{"compound": "ordered In0.5Ga0.5AlS2Se", "space_group": "Cm, #8", "method": "rev-vdW-DF2", "E_f [eV atom⁻¹]": -0.83}